DFT results

A Zn atom (bonded to 4 O; 2.95 Å from the defect) at interstitial H (charge -1; as a hydroxyl; nearest metals In at 2.3 Å, Ga at 2.5 Å, In at 2.5 Å, Ga at 2.8 Å and Zn at 3.0 Å) in melt-quenched amorphous InGaZnO4 (quench rate 3 K/ps) was studied in r2SCAN (remark: not checked against measurements; a learned potential made the glass; metals trap two of the electrons, and in HSE06 such forms are almost never as stable as charge +1; without the cell's charged background, about 0.2 eV higher per unit of positive charge; with the core hole its sign may differ), where its initial-state Zn 1s binding-energy shift (relative to its element's mean in the defect-free film) equals 0.29 eV and its initial-state Zn 1s binding-energy shift (relative to the same atom without the defect) equals 0.01 eV.